DFT results

Crystal; Functional; B/G; Longitudinal sound velocity [km/s]; Transverse wave speed cT [km/s]; Mean sound velocity vm [km/s]; Debye characteristic temperature [K]; Lower limit of lattice thermal conductivity [W m-1 K-1]
CdI2-type MnI2; r2SCAN+U+rVV10; 1.78; 2.58; 1.46; 1.63; 150; 0.29